DFT results

| Formula | Space group | Case | Functional | Electronic DOS in a window of about ±0.2 eV centered on the Fermi energy [states/eV per atom] | Energy relative to the unstrained structure [meV per atom] | Average in-plane normal stress (+ tensile, − compressive) [GPa] |
|---|---|---|---|---|---|---|
| triclinic Sn₂Ag₅ | P1̄ | -0.8% biaxial strain in the (010) plane | r2SCAN | 0.311 | 0.649 | -0.642 |